Relaxed structures from a DFT study of Mg on Si's site next to a vacancy of Si in SiC (P63mc)

They can include metastable forms and reference structures, such as a clean host or a free molecule. Learned potentials proposed many of the starting structures, and made any amorphous part.

A periodic cell (C200MgSi198, charge +1, net moment 1 μB), relaxed in DD-r2SCAN (15.1% exact exchange):
399
Lattice="15.3472 0 0 -7.6736 13.291 0 0 0 20.0951" pbc="T T T"
Si 12.276 0 -0.002
Si 7.677 2.66 -0.002
Si 10.743 2.659 -0.001
Si -3.07 5.317 0
Si 9.21 5.317 -0.001
Si -4.604 7.974 0
Si -1.535 7.974 0
Si 1.533 7.974 -0.002
Si 7.675 7.975 -0.001
Si -6.138 10.633 -0.001
Si -3.07 10.633 0
Si 3.068 10.632 -0.002
Si 6.139 10.633 -0.002
C 9.208 -0.001 1.882
C -1.535 2.658 1.881
C 1.54 2.66 1.876
C 4.613 2.661 1.873
C 7.68 2.659 1.881
C 10.745 2.658 1.884
C -3.067 5.315 1.886
C -0.002 5.317 1.877
C 3.075 5.322 1.873
C 6.144 5.319 1.88
C 9.212 5.316 1.884
C -4.602 7.973 1.885
C -1.533 7.972 1.886
C 1.534 7.973 1.884
C 4.607 7.977 1.881
C 7.676 7.975 1.883
C -6.138 10.633 1.885
C -3.069 10.632 1.885
C 0 10.63 1.881
C 3.069 10.631 1.882
C 6.139 10.633 1.882
C -7.673 13.289 1.88
C -4.603 13.287 1.875
C -1.534 13.289 1.882
C 4.603 13.289 1.882
Si 0.002 1.771 2.495
Si 3.081 1.768 2.486
Si 6.147 1.772 2.501
Si 9.212 1.771 2.51
Si 12.279 1.769 2.508
Si -1.532 4.428 2.508
Si 1.539 4.44 2.488
Si 4.61 4.434 2.498
Si 7.678 4.431 2.509
Si 10.745 4.429 2.512
Si -3.069 7.087 2.512
Si 0 7.085 2.511
Si 3.073 7.093 2.503
Si 6.142 7.09 2.508
Si 9.21 7.088 2.511
Si -4.604 9.745 2.511
Si -1.534 9.744 2.509
Si 1.534 9.745 2.508
Si 4.605 9.748 2.509
Si 7.673 9.747 2.508
Si -6.137 12.406 2.507
Si -3.071 12.405 2.509
Si 0.001 12.402 2.505
Si 3.068 12.402 2.507
Si 6.138 12.404 2.505
C 0.01 1.774 4.383
C 3.091 1.767 4.367
C 6.152 1.77 4.389
C 9.215 1.769 4.402
C 12.281 1.766 4.4
C -1.53 4.423 4.406
C 1.545 4.446 4.37
C 4.611 4.436 4.388
C 7.679 4.43 4.401
C 10.748 4.427 4.405
C -3.068 7.084 4.405
C 0.001 7.077 4.411
C 3.075 7.097 4.394
C 6.142 7.091 4.399
C 9.211 7.088 4.402
C -4.604 9.745 4.4
C -1.533 9.741 4.399
C 1.533 9.742 4.4
C 4.606 9.749 4.401
C 7.672 9.747 4.397
C -6.138 12.408 4.403
C -3.073 12.406 4.406
C 0.002 12.399 4.394
C 3.065 12.399 4.396
C 6.136 12.405 4.397
Si 1.565 2.671 4.936
Si 3.067 0.007 5.019
Si 15.343 0.002 5.003
Si -1.528 2.647 5.009
Si 4.621 2.661 4.989
Si 7.682 2.657 5.017
Si 10.749 2.654 5.022
Si -3.066 5.313 5.021
Si 0.008 5.3 5.017
Si 3.079 5.328 4.999
Si 6.145 5.319 5.016
Si 9.213 5.316 5.022
Si -4.604 7.974 5.022
Si -1.534 7.97 5.02
Si 1.537 7.972 5.016
Si 4.61 7.979 5.017
Si 7.676 7.976 5.02
Si -3.068 10.629 5.017
Si -0.001 10.629 5.017
Si 3.067 10.629 5.017
Si 6.14 10.634 5.02
Si 9.206 10.631 5.016
Si -1.529 13.287 5.007
Si 1.533 13.286 5.016
Si 4.597 13.283 5.014
C 1.6 2.69 6.778
C 3.055 0.018 6.949
C 15.334 0.01 6.896
C 13.825 2.634 6.905
C 4.63 2.668 6.867
C 7.686 2.656 6.905
C 10.757 2.652 6.912
C -3.059 5.308 6.913
C 0.015 5.278 6.942
C 3.081 5.334 6.887
C 6.146 5.32 6.903
C 9.216 5.315 6.908
C -4.602 7.973 6.909
C -1.53 7.961 6.91
C 1.533 7.966 6.907
C 4.61 7.981 6.905
C 7.676 7.976 6.905
C -3.066 10.63 6.892
C -0.003 10.627 6.904
C 3.061 10.624 6.903
C 6.14 10.64 6.909
C 9.2 10.634 6.892
C -1.527 13.284 6.886
C 1.529 13.283 6.901
C 4.583 13.274 6.897
Si 1.505 0.977 7.433
Si 4.631 0.902 7.493
Si 7.674 0.883 7.529
Si 10.731 0.876 7.533
Si 13.774 0.856 7.536
Si 0.079 3.462 7.462
Si 6.155 3.548 7.525
Si 9.221 3.542 7.534
Si 12.298 3.534 7.534
Si 3.104 3.558 7.48
Si -1.524 6.188 7.521
Si 1.545 6.196 7.514
Si 4.616 6.211 7.529
Si 7.681 6.205 7.533
Si 10.748 6.201 7.536
Si -3.069 8.86 7.532
Si 0 8.858 7.528
Si 3.071 8.855 7.527
Si 6.146 8.867 7.533
Si 9.208 8.864 7.537
Si -4.609 11.495 7.544
Si -1.54 11.516 7.528
Si 1.529 11.513 7.532
Si 4.592 11.505 7.533
Si 7.681 11.528 7.529
C 0.893 1.44 9.212
C 0.181 2.637 9.199
C 4.785 1.002 9.343
C 3.247 3.649 9.338
C 13.644 0.785 9.437
C 7.674 0.884 9.422
C 10.699 0.875 9.425
C 9.23 3.543 9.425
C 12.334 3.527 9.427
C 6.174 3.56 9.421
C -1.528 6.178 9.423
C 1.544 6.192 9.419
C 4.613 6.219 9.425
C 7.682 6.202 9.424
C 10.757 6.194 9.428
C -3.065 8.849 9.423
C 3.066 8.846 9.422
C -0.002 8.857 9.426
C 6.146 8.871 9.425
C 9.197 8.852 9.427
C -4.617 11.419 9.364
C -1.542 11.516 9.42
C 1.524 11.51 9.426
C 4.573 11.478 9.425
C 7.684 11.56 9.423
Mg 2.862 0.156 9.964
Si 10.755 2.643 10.049
Si 9.215 5.315 10.049
Si 10.739 7.975 10.048
Si -6.127 10.642 10.044
Si -0.012 10.638 10.049
Si 6.136 10.643 10.049
Si -3.099 10.651 10.039
Si 15.204 0.027 10.078
Si 13.796 2.519 10.071
Si 4.63 2.687 10.081
Si 7.692 2.654 10.05
Si 3.088 5.329 10.069
Si 6.148 5.329 10.052
Si 12.274 5.293 10.06
Si -1.544 8.009 10.059
Si 1.539 8.011 10.059
Si 4.614 7.987 10.051
Si 7.674 7.975 10.051
Si 3.049 10.615 10.053
Si 4.501 13.228 10.067
Si -1.523 13.274 10.062
Si 1.513 13.28 10.053
Si 0.014 5.617 10.164
C 6.128 0.002 11.936
C 15.329 0.007 11.94
C 13.814 2.644 11.937
C 4.608 2.668 11.948
C 7.676 2.659 11.932
C 10.744 2.654 11.931
C -0.001 5.304 11.938
C 3.074 5.328 11.938
C 6.14 5.322 11.933
C 9.21 5.317 11.931
C 12.278 5.313 11.933
C -4.607 7.977 11.931
C -1.54 7.978 11.935
C 1.53 7.976 11.936
C 4.604 7.981 11.933
C 7.672 7.979 11.933
C -6.144 10.644 11.931
C -3.082 10.643 11.927
C -0.01 10.633 11.933
C 3.058 10.627 11.936
C 6.134 10.637 11.931
C 1.521 13.286 11.936
C 4.575 13.275 11.946
C 3.049 0.034 12.046
C 1.539 2.667 12.166
Si -0.011 1.762 12.588
Si 3.088 1.758 12.605
Si 6.141 1.773 12.567
Si 9.204 1.768 12.564
Si 12.263 1.758 12.569
Si -1.555 4.414 12.565
Si 1.558 4.447 12.582
Si 4.612 4.435 12.575
Si 7.675 4.432 12.562
Si 10.736 4.426 12.564
Si -3.081 7.091 12.565
Si -0.007 7.127 12.589
Si 3.076 7.099 12.571
Si 6.142 7.095 12.566
Si 9.206 7.092 12.562
Si -4.612 9.758 12.559
Si -1.553 9.765 12.564
Si 1.525 9.755 12.571
Si 4.601 9.751 12.565
Si 7.676 9.754 12.561
Si -6.131 12.422 12.572
Si -3.106 12.425 12.557
Si -0.015 12.406 12.569
Si 3.048 12.396 12.578
Si 6.122 12.4 12.572
C -1.535 4.427 14.447
C -0.007 1.769 14.476
C 3.079 1.791 14.498
C 6.138 1.774 14.455
C 9.207 1.771 14.451
C 12.274 1.77 14.454
C 1.533 4.449 14.469
C 4.605 4.438 14.458
C 7.673 4.432 14.45
C 10.742 4.429 14.45
C -3.073 7.088 14.45
C -0.005 7.089 14.458
C 3.069 7.095 14.454
C 6.138 7.092 14.452
C 9.206 7.09 14.45
C -4.609 9.75 14.451
C -1.541 9.748 14.451
C 1.528 9.747 14.455
C 4.6 9.75 14.452
C 7.669 9.748 14.451
C -6.157 12.404 14.468
C -3.068 12.403 14.459
C -0.006 12.405 14.454
C 3.059 12.402 14.461
C 6.13 12.405 14.457
Si 3.066 0.001 15.072
Si 6.131 -0.001 15.077
Si 9.2 0 15.078
Si 1.536 2.664 15.085
Si 4.609 2.665 15.091
Si 7.672 2.659 15.074
Si 10.739 2.657 15.075
Si 13.807 2.654 15.083
Si -0.005 5.317 15.083
Si 3.073 5.325 15.084
Si 6.141 5.321 15.076
Si 9.206 5.318 15.073
Si 12.274 5.317 15.073
Si -1.546 7.981 15.077
Si 1.536 7.979 15.08
Si 4.606 7.98 15.076
Si 7.673 7.978 15.073
Si 10.738 7.98 15.073
Si -3.076 10.639 15.075
Si -0.008 10.635 15.077
Si 3.065 10.632 15.079
Si 6.136 10.633 15.076
Si 9.202 10.636 15.077
Si 4.597 13.288 15.078
Si 7.667 13.285 15.088
C 3.067 0 16.96
C 6.137 0.002 16.959
C 9.204 0.001 16.959
C 12.274 0 16.959
C 15.342 0 16.966
C 1.531 2.663 16.965
C 4.61 2.664 16.968
C 7.674 2.66 16.957
C 10.741 2.659 16.956
C 13.808 2.66 16.961
C -3.071 5.317 16.954
C -0.005 5.318 16.959
C 3.07 5.32 16.961
C 6.141 5.319 16.957
C 9.209 5.317 16.955
C -4.605 7.975 16.956
C -1.537 7.976 16.956
C 1.532 7.975 16.957
C 4.604 7.977 16.957
C 7.674 7.976 16.956
C -3.072 10.632 16.958
C -0.004 10.633 16.957
C 3.066 10.632 16.959
C 6.137 10.634 16.957
C 9.206 10.632 16.96
Si 1.533 0.887 17.586
Si 4.602 0.887 17.585
Si 7.671 0.888 17.586
Si 10.74 0.886 17.586
Si 13.809 0.886 17.589
Si -0.003 3.545 17.589
Si 3.07 3.546 17.587
Si 6.143 3.548 17.588
Si 9.208 3.546 17.585
Si 12.274 3.545 17.587
Si -1.539 6.204 17.586
Si 1.533 6.203 17.586
Si 4.607 6.205 17.586
Si 7.675 6.205 17.585
Si 10.742 6.204 17.584
Si -3.073 8.863 17.586
Si -0.003 8.862 17.586
Si 3.069 8.861 17.587
Si 6.14 8.862 17.585
Si 9.208 8.862 17.586
Si -4.607 11.52 17.585
Si -1.539 11.521 17.585
Si 1.531 11.52 17.586
Si 4.602 11.519 17.586
Si 7.673 11.518 17.588
C 1.534 0.886 19.474
C 4.604 0.887 19.474
C 7.673 0.887 19.475
C 10.742 0.887 19.474
C 13.81 0.887 19.476
C -0.002 3.546 19.475
C 3.071 3.547 19.473
C 6.144 3.548 19.475
C 9.21 3.546 19.474
C 12.276 3.546 19.475
C -1.537 6.203 19.473
C 1.534 6.203 19.473
C 4.608 6.205 19.472
C 7.677 6.204 19.473
C 10.744 6.203 19.474
C -3.069 8.86 19.476
C -0.001 8.86 19.474
C 3.069 8.86 19.475
C 6.14 8.861 19.474
C 9.209 8.86 19.476
C -4.604 11.517 19.474
C -1.536 11.519 19.474
C 1.533 11.519 19.474
C 4.603 11.518 19.474
C 7.673 11.518 19.476
Si 0 -0.001 20.091
Si 6.138 0 20.093
Si 9.207 0 20.093
Si 1.536 2.659 20.088
Si 4.609 2.66 20.087
Si 13.81 2.659 20.092
Si -0.003 5.318 20.09
Si 3.073 5.319 20.087
Si 6.143 5.319 20.092
Si 4.606 7.976 20.093
Si -0.001 10.633 20.093
Si -4.604 13.289 20.088
